Simulation summary

With HSE06, we obtain for Pd₄NiAgIn₆ (No. 139) a volume of 18 Å3/atom.
Calculations on FeCoNi₃ (No. 160) (4 GPa) with r2SCAN yield a volume of 11 Å3/atom.
Calculations on ZrTaCoNi₃ (No. 8) (Cm ordering, 42% unlike pairs) with EAM (force field) yield a volume of 13 Å3/atom.
With r2SCAN, we obtain for SrIn₂ (No. 191) (remark: doubtful: it relaxed to a cell whose proportions differ from the given one's by over 8%) a volume of 31 Å3/atom.
Calculations on Cu₈Ge (No. 139) with PBEsol yield a volume of 12 Å3/atom.
With PET-MAD-S 1.6 (machine-learned potential), we obtain for MoRu5 (Cmmm) a volume of 14 Å3/atom.
Calculations on AlScPt₂Ga₂ (No. 164) with PBEsol yield a volume of 16 Å3/atom.
Calculations on SmNi₂Sb₂ (No. 139) with BEEF-vdW (remark: not the ground state) yield a volume of 21 Å3/atom.
With r2SCAN, we obtain for RuPt₂NiAl₄ (No. 65) ((010) biaxial strain, ε = -2%) a volume of 13 Å3/atom.
With PET-OMat-S (machine-learned potential), we obtain for Ge₆SiC (No. 156) ((0001) biaxial strain, ε = -2.4%) a volume of 20 Å3/atom.
Calculations on PbMgSe₂ (No. 12) with PET-OMat-S (machine-learned potential) yield a volume of 25 Å3/atom.
Calculations on Au₂InBi₂ (No. 11) ((100) biaxial strain, ε = -1.6%) with SevenNet-0 (machine-learned potential) (remark: doubtful: it relaxed to a cell whose proportions differ from the given one's by over 8%) yield a volume of 27 Å3/atom.